Simulation summary

vdW-DF-C09 run on Ca4PtAu (#123), (101) facet, 8.1 Å thick film finished: work function φ = 1.82 eV
r²SCAN+SOC run on CaScZnGa (#216), (110) facet, 12.2 Å thick film (remark: doubtful: it includes the strain energy of another functional's geometry) finished: specific surface energy = 0.91 J m-2
PBEsol run on Ta4NbVN6 (#174), neutral vanadium on the tantalum site (site 1 of 3), supercell size: 36 atoms finished: electronic density of states near the Fermi level (within about 0.4 eV) = 0.201 states/eV per atom
PET-OMat-S (machine-learned potential) run on BaSrCdAs2 (Cmc21) finished: bulk modulus B0 = 36 GPa
HSEsol run on MoAl4 (#8), Mg_{Mo} (10-fold site), 1 out of 6 finished: electronic density of states near the Fermi level (within about 0.4 eV) = 0.203 states/eV per atom
LAK run on LiAlO2 (I41/amd), (110) surface, 6.9 Å film finished: EA = 1.85 eV
PBEsol run on ordered Hf0.75Ti0.25P, film, in (11-20) orientation,, thickness ~7 Å, Sb replacing the outermost P atoms finished: work function φ = 4.32 eV
PBEsol run on hafnium oxide (#31) finished: calculated lowest direct bandgap = 3.959 eV [observed: HfO2 (phase not stated): smallest direct gap 5.9 eV]
r2SCAN run on ordered MgSn0.5Si0.5N2 (#121), Ge_{Si}, 1 out of 5 finished: a = 4.528 Å, unit-cell parameter c = 9.513 Å, doped-site bond distance d_avg, averaged over the 4 nearest neighbours = 1.872 Å, change in average atomic volume = 1.048 %
TM run on c-boron arsenide, Ga_{B}, 1 out of 16 (remark: doubtful: it includes the strain energy of another functional's geometry) finished: energy of substitution = 0.83 eV
LDA run on CoNi3Au2Cu2N2 (#69) (remark: doubtful: it includes the strain energy of another functional's geometry) finished: formation energy from the elements = -0.15 eV/atom
PBEsol+SOC run on Fe2Pt2PdNi2 (C2/m) finished: electronic density of states near the Fermi level (within about 0.2 eV) = 0.930 states/eV per atom, maximum site-projected spin moment = 2.889 μ_B, maximum absolute site-resolved orbital moment m_orb = 0.078 μ_B
r²SCANh run on MgCdO2 (Pmmn) finished: calculated max. energy gap near EF = 2.494 eV, calculated energy separation between the highest filled and lowest empty states = 2.494 eV
PBEsol run on YIn7 (#225), Ga_{In} (next to 12 In), 1 out of 28 finished: electronic density of states near the Fermi level (within about 0.4 eV) = 0.470 states/eV per atom
HSE06 run on HfWTi2O8 (#115) finished: formation energy from the elements = -2.86 eV/atom
PET-OMat-S (machine-learned potential) run on MgAu5Cu4 (#123) finished: softest optical mode frequency at q = 0 (negative if unstable) = 42.73 cm⁻¹